{"compound": "Y2Co2Ge2C", "space_group": "C2/m, No. 12", "method": "DFT (r2SCAN)", "net magnetic moment [μB per atom]": 0.00}
{"compound": "RbAg2HfF8", "space_group": "C2/m", "method": "DFT (r2SCAN)", "net magnetic moment [μB per atom]": 0.08}
{"compound": "WNi6Cu", "space_group": "P4/mmm", "method": "DFT (r2SCAN)", "net magnetic moment [μB per atom]": 0.05}
{"compound": "KNiBr3", "space_group": "Pnma, No. 62", "method": "r²SCAN+U+rVV10", "net magnetic moment [μB per atom]": 0.00}
{"compound": "Y12Ni6In", "space_group": "Im-3, No. 204", "method": "DFT (r2SCAN)", "net magnetic moment [μB per atom]": 0.10}
{"compound": "Hf2MoCo", "space_group": "Fm-3m", "method": "DFT (r2SCAN)", "net magnetic moment [μB per atom]": 0.00}
{"compound": "RbScPuCl6", "space_group": "P-31c", "method": "r²SCAN+rVV10", "net magnetic moment [μB per atom]": 0.67}
{"compound": "CrFe2Ir", "space_group": "I-4m2", "method": "DFT (r2SCAN)", "net magnetic moment [μB per atom]": 0.80}